Simulation summary

B1WC gives Mg₂Hg₃Zn₃Se₈ (space group P3m1) a calculated VBM–CBM gap of 0.86 eV. PBEsol gives Ga2AlSb3 (space group P3m1) a calculated VBM–CBM gap of 0.26 eV. PBEsol predicts that In₃GaAs₃Sb (space group Pm) (-1.5% uniaxial strain along [001]) has a calculated VBM–CBM gap of 0.00 eV. LDA predicts that Hf₂GaC (space group P6₃/mmc) has a calculated VBM–CBM gap of 0.00 eV.